Simulation summary

DFT (r2SCAN) gives Mg4Te3S (P-43m) a mass density of 3.479 g/cc, a mean nearest-neighbour distance of 2.612 Å, a lattice parameter a of 6.252 Å, a mean interatomic distance between tellurium and its 4 nearest neighbouring atoms of 2.779 Å and a mean interatomic distance between sulfur and its 4 nearest neighbouring atoms of 2.511 Å.

DFT (PBEsol) gives Mo₂VN₃ (Amm2) a mass density of 8.386 g/cc, a mean nearest-neighbour distance of 2.113 Å, a lattice parameter a of 2.755 Å, a lattice parameter b of 2.813 Å, a unit cell dimension c of 14.56 Å and a Mo-site bond length averaged over the 6 nearest neighbours of 2.142 Å.

r²SCAN+D3(BJ) predicts that SrSb₂O₄ (C2/m) has a mass density of 5.190 g/cc, a mean nearest-neighbour distance of 2.031 Å, a lattice parameter a of 19.37 Å, a lattice parameter b of 4.160 Å, a unit cell dimension c of 6.327 Å and a β angle of the conventional unit cell of 97.27 deg.

DFT (r2SCAN) predicts that LaY₃O (P4/mmm) has a mass density of 5.469 g/cc, a mean nearest-neighbour distance of 2.674 Å, a lattice parameter a of 4.797 Å, a unit cell dimension c of 5.564 Å, a mean interatomic distance between lanthanum and its 2 nearest neighbouring atoms of 2.782 Å and a mean interatomic distance between yttrium and its 2 nearest neighbouring atoms of 2.729 Å.

DFT (r2SCAN) gives WTi₅C₄Si₂ (P3m1) a mass density of 6.119 g/cc, a mean nearest-neighbour distance of 2.202 Å, a lattice parameter a of 3.072 Å, a unit cell dimension c of 17.51 Å and a W-site bond length averaged over the 3 nearest neighbours of 2.119 Å.

r²SCAN+rVV10 gives Pb₂MnI₆ (P3̄1m) a mass density of 5.688 g/cc, a mean nearest-neighbour distance of 3.000 Å, a lattice parameter a of 7.714 Å, a unit cell dimension c of 6.972 Å and a Pb-site bond length averaged over the 6 nearest neighbours of 3.218 Å.

DFT (r2SCAN) gives Pt₂Pd₂In (Immm) a mass density of 14.94 g/cc, a mean nearest-neighbour distance of 2.763 Å, a lattice parameter a of 2.893 Å, a lattice parameter b of 3.933 Å, a unit cell dimension c of 14.02 Å and an In-site bond length averaged over the 12 nearest neighbours of 2.840 Å.

DFT (r2SCAN) predicts that Sr₂AuP (R3m) has a mass density of 5.253 g/cc, a mean nearest-neighbour distance of 3.086 Å, a lattice parameter a of 4.438 Å, a unit cell dimension c of 22.41 Å and a Sr-site bond length averaged over the 6 nearest neighbours of 3.180 Å.

DFT (r2SCAN) gives ordered Cs₂AuP₀.₅Sb₀.₅ (Amm2) a mass density of 5.747 g/cc, a mean nearest-neighbour distance of 3.068 Å, a lattice parameter a of 7.038 Å, a lattice parameter b of 11.38 Å, a unit cell dimension c of 7.783 Å and a Sb-site bond length averaged over the 2 nearest neighbours of 2.681 Å.

DFT (r2SCAN) gives Mn₂SnSe₄ (P2/m) a mass density of 5.595 g/cc, a mean nearest-neighbour distance of 2.706 Å, a lattice parameter a of 6.683 Å, a lattice parameter b of 3.836 Å, a unit cell dimension c of 6.683 Å and a β angle of the conventional unit cell of 109.4 deg.

DFT (PBEsol) predicts that Zr₂TiZn (P4/mmm) has a mass density of 6.524 g/cc, a mean nearest-neighbour distance of 2.947 Å, a lattice parameter a of 3.034 Å, a unit cell dimension c of 8.174 Å and a Zn-site bond length averaged over the 12 nearest neighbours of 2.965 Å.

DFT (r2SCAN) predicts that Pb₂Ge₃C (Cm) has a mass density of 7.428 g/cc, a mean nearest-neighbour distance of 2.269 Å, a lattice parameter a of 13.43 Å, a lattice parameter b of 4.049 Å, a unit cell dimension c of 5.846 Å and a β angle of the conventional unit cell of 115.0 deg.

DFT (r2SCAN) gives ordered CdS₀.₂Se₀.₂Te₀.₆ (R3m) a mass density of 5.504 g/cc, a mean nearest-neighbour distance of 2.695 Å, a lattice parameter a of 4.482 Å, a unit cell dimension c of 54.94 Å and a Cd-site bond length averaged over the 4 nearest neighbours of 2.749 Å.

DFT (r2SCAN) predicts that TiMoSi₄ (P4/mmm) has a mass density of 5.189 g/cc, a mean nearest-neighbour distance of 2.616 Å, a lattice parameter a of 3.187 Å, a unit cell dimension c of 8.073 Å and a Ti-site bond length averaged over the 10 nearest neighbours of 2.668 Å.

DFT (r2SCAN) gives NbWPt₂ (Pmmm) a mass density of 17.63 g/cc, a mean nearest-neighbour distance of 2.738 Å, a lattice parameter a of 2.760 Å, a lattice parameter b of 4.115 Å, a unit cell dimension c of 5.529 Å and a Pt-site bond length averaged over the 12 nearest neighbours of 2.812 Å.

DFT (r2SCAN) gives Ir₄Tl₄AlB (C2/m) a mass density of 15.13 g/cc, a mean nearest-neighbour distance of 2.421 Å, a lattice parameter a of 6.689 Å, a lattice parameter b of 8.675 Å, a unit cell dimension c of 6.755 Å and a β angle of the conventional unit cell of 114.6 deg.

DFT (r2SCAN) gives Na₂CaZnF₆ (Fm3̄m) a mass density of 3.028 g/cc, a mean nearest-neighbour distance of 2.207 Å, a lattice parameter a of 8.350 Å and a Na-site bond length averaged over the 12 nearest neighbours of 2.954 Å.

DFT (r2SCAN) gives tantalum digermanide (TaGe₂) (Fddd) a mass density of 11.14 g/cc, a mean nearest-neighbour distance of 2.609 Å, a lattice parameter a of 4.972 Å, a lattice parameter b of 8.797 Å, a unit cell dimension c of 8.894 Å and a Ta-site bond length averaged over the 10 nearest neighbours of 2.816 Å. Experimentally, TaGe2 (CrSi2 type, P6222) has a density of 11.392 g/cm³ (X-ray density).

DFT (r2SCAN) gives Ag2ZnGeS2Se2 (Fmm2) a mass density of 5.177 g/cc, a mean nearest-neighbour distance of 2.369 Å, a lattice parameter a of 7.628 Å, a lattice parameter b of 7.873 Å, a unit cell dimension c of 12.30 Å and a Zn-site bond length averaged over the 4 nearest neighbours of 2.424 Å.

DFT (r2SCAN) gives AgAl₂B₆ (P6/mmm) a mass density of 4.561 g/cc, a mean nearest-neighbour distance of 1.958 Å, a lattice parameter a of 5.297 Å, a unit cell dimension c of 3.396 Å and an Ag-site bond length averaged over the 12 nearest neighbours of 2.469 Å.

DFT (r2SCAN) gives BaSrRu4Ge2AsP (Amm2) a mass density of 7.326 g/cc, a mean nearest-neighbour distance of 2.550 Å, a lattice parameter a of 5.981 Å, a lattice parameter b of 5.973 Å, a unit cell dimension c of 11.17 Å and a mean interatomic distance between strontium and its 22 nearest neighbouring atoms of 3.650 Å.

DFT (r2SCAN) gives In3B2AsSb4 (R3m) a mass density of 5.746 g/cc, a mean nearest-neighbour distance of 2.452 Å, a lattice parameter a of 4.190 Å, a unit cell dimension c of 52.93 Å and a B-site bond length averaged over the 4 nearest neighbours of 2.429 Å.

DFT (PBEsol) gives Hg₂Zn₅STe₆ (R3m) a mass density of 6.370 g/cc, a mean nearest-neighbour distance of 2.603 Å, a lattice parameter a of 4.305 Å and a Hg-site bond length averaged over the 4 nearest neighbours of 2.763 Å.

DFT (r2SCAN) predicts that Pb₅Sb₂OTe (P4/mmm) has a mass density of 8.627 g/cc, a mean nearest-neighbour distance of 2.879 Å, a lattice parameter a of 4.856 Å, a unit cell dimension c of 11.61 Å and a d_avg (Pb site to first-shell neighbours) of 2.986 Å.

r²SCAN+D3(BJ) predicts that TiSn₂S₃Se₃ (P3m1) has a mass density of 4.887 g/cc, a mean nearest-neighbour distance of 2.571 Å, a lattice parameter a of 3.664 Å, a unit cell dimension c of 18.07 Å and a Ti-site bond length averaged over the 6 nearest neighbours of 2.528 Å.

hybrid DFT (HSE06) predicts that SrPdO₃ (P6₃22) has a mass density of 5.300 g/cc, a mean nearest-neighbour distance of 2.106 Å, a lattice parameter a of 5.726 Å, a unit cell dimension c of 5.341 Å and a Sr-site bond length averaged over the 6 nearest neighbours of 2.531 Å.

DFT (r2SCAN) gives CuAl5 (Pmmm) a mass density of 3.637 g/cc, a mean nearest-neighbour distance of 2.714 Å, a lattice parameter a of 2.772 Å, a lattice parameter b of 3.907 Å, a unit cell dimension c of 8.367 Å and a Cu-site bond length averaged over the 12 nearest neighbours of 2.743 Å.

DFT (PBEsol) predicts that TiVRu₂Si₄ (P4/mmm) has a mass density of 6.675 g/cc, a mean nearest-neighbour distance of 2.532 Å, a lattice parameter a of 4.203 Å, a unit cell dimension c of 5.819 Å and a Ru-site bond length averaged over the 12 nearest neighbours of 2.685 Å.

DFT (r2SCAN) gives K₂NaH₂F (Cmcm) a mass density of 1.842 g/cc, a mean nearest-neighbour distance of 2.506 Å, a lattice parameter a of 5.304 Å, a lattice parameter b of 15.62 Å, a unit cell dimension c of 5.319 Å and a mean interatomic distance between potassium and its 6 nearest neighbouring atoms of 2.682 Å.

DFT (r2SCAN) gives Ba₃Sn₂S₇ (I4/mmm) a mass density of 4.500 g/cc, a mean nearest-neighbour distance of 2.690 Å, a lattice parameter a of 5.035 Å, a unit cell dimension c of 25.44 Å and a Sn-site bond length averaged over the 6 nearest neighbours of 2.547 Å. Experiment gives Ba3Sn2S7 (monoclinic, P21/c) a density of 4.12 g/cm³ (directly measured density).

DFT (r2SCAN) gives sodium lanthanum oxide (NaLaO₂) (R3m) a mass density of 4.757 g/cc, a mean nearest-neighbour distance of 2.465 Å, a lattice parameter a of 3.625 Å, a unit cell dimension c of 17.84 Å and a Na-site bond length averaged over the 6 nearest neighbours of 2.719 Å.

r²SCAN+rVV10 gives SrK₂S₂ (P3̄m1) a mass density of 2.567 g/cc, a mean nearest-neighbour distance of 3.027 Å, a lattice parameter a of 4.668 Å, a unit cell dimension c of 7.883 Å and a d_avg (K site to first-shell neighbours) of 3.001 Å.